DFT results

BaPdAs (No. 198) | r²SCAN+rVV10 | single-crystal elastic constant C11 83.9 GPa | single-crystal elastic constant C12 60.4 GPa | single-crystal elastic constant C44 29.2 GPa
K2NiF4-type SrLaCoO₄ (No. 107) | r²SCAN+U | single-crystal elastic constant C11 325 GPa | single-crystal elastic constant C12 63.4 GPa | single-crystal elastic constant C13 97.0 GPa | single-crystal elastic constant C33 293 GPa | single-crystal elastic constant C44 79.9 GPa | single-crystal elastic constant C66 84.0 GPa